Simulation summary

Compound; Space group; Case; Method; Remark; Result
Zr4C2SbTe; P-6m2; -; PBEsol; -; "second-order elastic constant C44 118.3 GPa; Hill-averaged Poisson ratio 0.280; longitudinal wave velocity of the polycrystalline aggregate 5.755 km s⁻¹; transverse acoustic velocity vT in polycrystalline form 3.183 km s⁻¹; Debye temperature ΘD from the average sound velocity 406.1 K"
ZnPtPd2; P4/mmm; -; r²SCAN; -; c-axis resistivity scaling figure of merit (ρ0λ) 6.301 10⁻¹⁶ Ω m²
indium monochloride; Cmcm; ε_biax = +0.75% in the (001) plane; PBEsol; doubtful; "orientationally averaged electronic relative permittivity εr,∞ 7.238; static refractive index n(0) averaged over directions 2.690"
SrPdGe3; I4mm; pressurized to 5 GPa; PBEsol; doubtful; near-Fermi-level density of states (DOS, window half-width ≈ 0.2 eV) 0.339 states/eV per atom
Cu2CdPbTe4; I-42m; -; MACE-MPA-0 (machine-learned potential); -; lowest zone-centre optic mode frequency (negative when imaginary) 36.33 cm⁻¹
NiAg3; Pmmm; -; EAM (force field); "doubtful: it relaxed to a cell whose proportions differ from the given one's by over 8%; without LO-TO splitting"; highest optical phonon frequency at Γ 197 cm⁻¹
ordered Sc0.4Ga0.6N; Imm2; -; PET-OMat-S (machine-learned potential); -; bulk modulus B0 148 GPa
SnMo2S5Se; Cm; ε_biax = -1% in the (001) plane; rVV10; -; lowest zone-centre optic mode frequency (negative when imaginary) 73.57 cm⁻¹
KIrS2; R-3m; -; MACE-MPA-0 (machine-learned potential); -; "second-order elastic constant C11 112.3 GPa; second-order elastic constant C12 35.95 GPa; second-order elastic constant C13 29.01 GPa; second-order elastic constant C33 132.1 GPa; second-order elastic constant C44 -12.11 GPa"
Ga3AlBi3N; Pmm2; -; PBEsol; -; volume per atom 23.3 Å³ per atom
TiNi4Cu; F-43m; -; TM; -; volume per atom 11.5 Å³ per atom
manganese thiochromite; P-1; -; AM05; doubtful: it includes the strain energy of another functional's geometry; heat of formation -0.58 eV atom⁻¹
RbBaP; P63/mmc; -; AM05; -; lowest zone-centre optic mode frequency (negative when imaginary) 50.33 cm⁻¹
ordered Al0.5In0.5P0.25As0.25Sb0.5; Cm; ε_[100] = -0.5%, uniaxial; PBEsol; -; lowest zone-centre optic mode frequency (negative when imaginary) 33.95 cm⁻¹
HfNi2Si2; I4/mmm; ε_[001] = +2%, uniaxial; LDA; -; "near-Fermi-level density of states (DOS, window half-width ≈ 0.2 eV) 0.558 states/eV per atom; total energy per atom referenced to zero strain 2.725 meV/atom; longitudinal stress in uniaxial tension (+) or compression (−) 3.549 GPa"
PbWF6; R-3; -; vdW-DF; without LO-TO splitting; highest optical phonon frequency at Γ 531 cm⁻¹
HgB2C8N8; P-3m1; -; HISS; -; calculated band-gap energy 7.25 eV
Y2Au2Ga; Cmmm; -; HSE06; without LO-TO splitting; highest optical phonon frequency at Γ 172 cm⁻¹
ordered Mg0.5Cd0.5SiP2; I-4; -; PBEsol; -; "hole effective mass mh* harmonically averaged over directions 0.343 mₑ; G_Hill 36.23 GPa; E_VRH 94.36 GPa; maximum phonon frequency at Γ (simulation cell) 477.3 cm⁻¹; mixing energy relative to CdSiP2 and MgSiP2 in the I-42d structure -1.632 meV/atom; Hill-averaged Poisson ratio 0.302"
YMnSi; P4/nmm; -; PBEsol; -; heat of formation -0.62 eV atom⁻¹
NbIr2; I4/mmm; -; r²SCAN; -; lowest zone-centre optic mode frequency (negative when imaginary) 63.13 cm⁻¹
Cu3AsS4; I-42m; ε_[100] = +3%, uniaxial; r²SCAN; -; lowest zone-centre optic mode frequency (negative when imaginary) 71.40 cm⁻¹
BeZnTe2; R3m; ε_biax = +1.2% in the (0001) plane; mBEEF; -; "total energy per atom referenced to zero strain 3.652 meV/atom; average in-plane stress (tensile positive) 1.616 GPa"
AlBN2; P3m1; sheared by +2.25% between the [11-20] and [1-100] axes; PBEsol; -; "total energy per atom referenced to zero strain 1.759 meV/atom; shear stress τ 3.029 GPa"
magnesium tin nitride; I41/amd; -; r²SCAN; -; volume per atom 11.2 Å³ per atom
Sr2HfO3F2; P4/nmm; -; PBEsol; doubtful: the cell is unstable against strain in DFT; "second-order elastic constant C11 154.9 GPa; second-order elastic constant C12 48.40 GPa; second-order elastic constant C13 68.68 GPa; second-order elastic constant C33 110.1 GPa; second-order elastic constant C44 -99.73 GPa"
ordered Hg0.5Cd0.5Te; Pmc21; -; PET-OMat-S (machine-learned potential); -; volume per atom 36.7 Å³ per atom
Pt2Cu5Ni; I4/mmm; ε_biax = +2% in the (100) plane; PET-OMAD-S (machine-learned potential); -; lowest zone-centre optic mode frequency (negative when imaginary) 50.72 cm⁻¹
YNiRh; P-6m2; in the YNiCu lattice; HISS; -; "near-Fermi-level density of states (DOS, window half-width ≈ 0.2 eV) 0.117 states/eV per atom; largest on-site spin moment 0.090 μ_B"
ordered Cd0.2Mg0.4Zn0.4S0.4Te0.6; Cm; -; r2SCAN+rVV10; -; CBM effective mass 0.18 mₑ
wolframite-type indium orthovanadate; -; -; PBEsol+DMFT; -; calculated band-gap energy 2.39 eV
KAgB2O4; Cm; -; r²SCAN; doubtful; hole effective mass mh* harmonically averaged over directions 3.135 mₑ